Pd5AgTe (P4/mmm) / Boltzmann equation in the hybrid HSE06 (remark: without scattering by electrons; metallic, and in good metals electrons carry most of the heat; the lattice part leaves out scattering by electrons, so may be too high) / electronic part of the thermal conductivity (WF law, r2SCAN, 300 K) 77.00 W/(m K) / κ_lat anisotropy (most conductive over least conductive direction) at T = 300 K in HSE06 1.17 / smallest principal value of the lattice thermal conductivity tensor at 300 K (HSE06) 2.44 W/(m K) / average lattice thermal conductivity at 300 K from the Boltzmann transport equation (HSE06) 2.57 W/(m K)
ScTeS (Cmcm) / r²SCAN+rVV10 (remark: without scattering by electrons; metallic, and in good metals electrons carry most of the heat; the lattice part leaves out scattering by electrons, so may be too high) / electronic part of the thermal conductivity (WF law, r2SCAN, 300 K) 20.00 W/(m K) / lattice thermal conductivity along the a axis at 300 K from the Boltzmann transport equation with r2SCAN 7.98 W/(m K) / r2SCAN lattice thermal conductivity κL in the b direction at 300 K from the phonon Boltzmann equation 2.60 W/(m K) / c-axis lattice thermal conductivity at 300 K from the Boltzmann transport equation with r2SCAN 10.91 W/(m K) / average LTC at 300 K excluding isotope scattering, from r2SCAN Boltzmann transport calculations 7.32 W/(m K) / maximum directional lattice thermal conductivity at 300 K from the Boltzmann transport equation with r2SCAN 10.91 W/(m K)
Mg2InN (P63/mmc) / r2SCAN (remark: without scattering by electrons; metallic, and in good metals electrons carry most of the heat; the lattice part leaves out scattering by electrons, so may be too high) / electronic heat conductivity λe at 300 K by the Wiedemann–Franz–Lorenz law 18.00 W/(m K) / lattice thermal conductivity along the a axis at 300 K from the Boltzmann transport equation with r2SCAN 9.00 W/(m K) / r2SCAN lattice thermal conductivity κL in the b direction at 300 K from the phonon Boltzmann equation 9.00 W/(m K) / c-axis lattice thermal conductivity at 300 K from the Boltzmann transport equation with r2SCAN 1.85 W/(m K) / average LTC at 300 K excluding isotope scattering, from r2SCAN Boltzmann transport calculations 6.97 W/(m K) / maximum directional lattice thermal conductivity at 300 K from the Boltzmann transport equation with r2SCAN 9.00 W/(m K)
PdGa2 (Fm-3m) / Boltzmann equation in r²SCAN (remark: without scattering by electrons; metallic, and in good metals electrons carry most of the heat; the lattice part leaves out scattering by electrons, so may be too high) / electronic part of the thermal conductivity (WF law, r2SCAN, 300 K) 57.00 W/(m K) / lattice thermal conductivity anisotropy ratio κ_max/κ_min at 300 K (BTE, r2SCAN) 1.00 / lattice contribution to the thermal conductivity along the least conducting axis at 300 K, calculated by solving the BTE with the r²SCAN functional 1.77 W/(m K) / avg. lattice thermal conductivity (LTC) at 300 K with the r2SCAN meta-GGA 1.77 W/(m K)